Computed values

With r²SCAN+D3(BJ), we obtain for monoclinic Sc₄Ga₅Si₃ in Cm (remark: doubtful: the cell and its end members may not have kept one structure) a ΔH_mix relative to ScSi₂ (Cmcm) and ScGa₂ (Cmcm) of 39.55 meV/atom.